First-principles data

LDA run on Ge2Ga2Te5 (#164) (remark: doubtful) finished: density of states within about 0.2 eV of the Fermi energy = 0.364 states/eV per atom
GGA-PBEsol run on Sr2ZrNbO6 (#38), at 2 GPa (remark: doubtful) finished: density of states within about 0.2 eV of the Fermi energy = 0.209 states/eV per atom
optB88-vdW run on titanium monosulfide (#194), +1% uniaxial strain along [0001] finished: density of states within about 0.2 eV of the Fermi energy = 0.593 states/eV per atom, ⟨vF⟩ = 2.605 10⁵ m/s
rSCAN run on PtIn2 (#225) finished: density of states within about 0.2 eV of the Fermi energy = 0.356 states/eV per atom, ⟨vF⟩ = 12.04 10⁵ m/s
GGA-PBEsol run on L10 CoPt finished: density of states within about 0.2 eV of the Fermi energy = 1.106 states/eV per atom, ⟨vF⟩ = 3.952 10⁵ m/s, spin polarization near the Fermi level = -61.50 %, Voigt–Reuss–Hill shear modulus = 125.8 GPa, Hill-averaged Young's modulus = 323.7 GPa, elastic stiffness constant C11 = 486.0 GPa; vs measured: CoPt (phase not stated): Young's modulus 196.13 GPa (tempered after quenching, partly ordered)
optB88-vdW run on VPtS2Se2 (#12), +3% uniaxial strain along [001] finished: density of states within about 0.2 eV of the Fermi energy = 0.402 states/eV per atom, spin polarization near the Fermi level = 61.56 %, max. atomic spin moment ms = 1.272 μ_B
MS2 run on SbTe (#194) (remark: doubtful) finished: density of states within about 0.2 eV of the Fermi energy = 0.705 states/eV per atom
GGA-PBE run on ScVSi2 (#26), +4.5% uniaxial strain along [001] finished: density of states within about 0.2 eV of the Fermi energy = 0.462 states/eV per atom, elastic strain energy = 11.77 meV atom⁻¹, stress along the uniaxial loading direction (positive for tension) = 5.471 GPa
GGA-PBE run on ordered SnSe0.5Te1.5 (#156), on the lattice of Mo2SeTe3 finished: density of states within about 0.2 eV of the Fermi energy = 0.662 states/eV per atom
LDA run on HfVGa4 (Pmmm) finished: density of states within about 0.2 eV of the Fermi energy = 0.594 states/eV per atom, spin polarization near the Fermi level = 15.97 %, max. atomic spin moment ms = 0.613 μ_B
r²SCAN run on CaCu5-type lanthanum pentanickel, +0.5% biaxial strain in the (0001) plane finished: density of states within about 0.2 eV of the Fermi energy = 0.692 states/eV per atom, spin polarization near the Fermi level = -55.69 %, max. atomic spin moment ms = 0.427 μ_B
GGA-PBEsol run on Li4NbO4 (#87), +3% biaxial strain in the (001) plane finished: density of states within about 0.2 eV of the Fermi energy = 0.029 states/eV per atom, elastic strain energy = 7.712 meV atom⁻¹, mean biaxial stress (tension positive) = 4.303 GPa
GGA-PBE run on MnFePb4 (#97) finished: density of states within about 0.2 eV of the Fermi energy = 0.731 states/eV per atom, spin polarization near the Fermi level = -29.55 %, max. atomic spin moment ms = 3.133 μ_B
GGA-PBEsol run on HfTaC2 (R-3m) finished: density of states within about 0.2 eV of the Fermi energy = 0.278 states/eV per atom, ⟨vF⟩ = 7.415 10⁵ m/s
GGA-PBEsol run on vanadyl molybdate, atomically thin sheet finished: density of states within about 0.2 eV of the Fermi energy = 0.226 states/eV per atom, spin polarization near the Fermi level = 25.05 %
PBE+rVV10L run on B1 silicon carbide finished: density of states within about 0.2 eV of the Fermi energy = 0.120 states/eV per atom
GGA-PBEsol run on Nb2Se5 (#139), at 7.5 GPa finished: density of states within about 0.2 eV of the Fermi energy = 0.683 states/eV per atom
GGA-PBEsol run on FeCoPdCu (#47) finished: density of states within about 0.2 eV of the Fermi energy = 0.830 states/eV per atom, ⟨vF⟩ = 2.864 10⁵ m/s, spin polarization near the Fermi level = -62.08 %, max. atomic spin moment ms = 2.916 μ_B
PBE+SOC run on Zr2InS3 (#164), at 0.5 GPa finished: density of states within about 0.2 eV of the Fermi energy = 0.475 states/eV per atom
LDA run on In2MnFeO6 (P-6m2), +2.25% shear strain between [0001] and [1-100] (remark: doubtful) finished: density of states within about 0.2 eV of the Fermi energy = 0.099 states/eV per atom, spin polarization near the Fermi level = -38.04 %
r²SCAN run on rock salt zirconium nitride (remark: doubtful) finished: density of states within about 0.2 eV of the Fermi energy = 0.309 states/eV per atom
GGA-PBEsol run on NbWCN (#51), -4.5% biaxial strain in the (001) plane, other dimensions held finished: density of states within about 0.2 eV of the Fermi energy = 0.211 states/eV per atom, elastic strain energy = 127.2 meV atom⁻¹, mean biaxial stress (tension positive) = -48.33 GPa
LDA run on BaSrNb2O6 (P4/mmm) finished: density of states within about 0.2 eV of the Fermi energy = 0.254 states/eV per atom
GGA-PBEsol run on HfZrTi2N4 (Cmmm) finished: density of states within about 0.2 eV of the Fermi energy = 0.415 states/eV per atom